Computed values

- SiO2(101) (α-cristobalite) with 4.9 F nm⁻², ligand transfer F* + BCl3 → Cl* + BFCl2, which hands Cl to a top Si atom (originally bonded to 3 O and 1 F), cell area 1.63 nm²: transition-state theory on HSE06-D3(BJ)//r2SCAN+rVV10 (remark: r2SCAN+rVV10 missed its lab check on barriers) log10 of the rate of crossing the barrier in s⁻¹ (from the gas at 1 Torr, per free site, 150 °C) -12.6, log10 of the rate of crossing the barrier in s⁻¹ (from the gas at 1 Torr, per free site, 250 °C) -10.1, log10 of the rate of crossing the barrier in s⁻¹ (from the gas at 1 Torr, per free site, 350 °C) -8.3, log10 of the rate constant of crossing the barrier in s⁻¹ (from the adsorbed state, 150 °C) -5.6, log10 of the rate constant of crossing the barrier in s⁻¹ (from the adsorbed state, 250 °C) -2.4, log10 of the rate constant of crossing the barrier in s⁻¹ (from the adsorbed state, 350 °C) -0.2
- Si(100)-2×1 with the dangling bond of every dimer atom saturated by one F, etch step (*Si)2(*SiF)SiF + HF(g) → (*Si)(*SiF)SiF2 + *SiH (HF breaking the Si-Si back bond; biaxially strained by -2%), in-plane cell area of 1.14 nm²: transition-state theory on r2SCAN+rVV10 (remark: this method missed its lab check on barriers) log10 of the rate of crossing the barrier in s⁻¹ (from the gas at 1 Torr, per free site, 25 °C) -15.7, log10 of the rate of crossing the barrier in s⁻¹ (from the gas at 1 Torr, per free site, 250 °C) -7.7, log10 of the rate of crossing the barrier in s⁻¹ (from the gas at 1 Torr, per free site, 600 °C) -3.4, log10 of the rate constant of crossing the barrier in s⁻¹ (from the adsorbed state, 25 °C) -12.5, log10 of the rate constant of crossing the barrier in s⁻¹ (from the adsorbed state, 250 °C) -1.9, log10 of the rate constant of crossing the barrier in s⁻¹ (from the adsorbed state, 600 °C) 3.8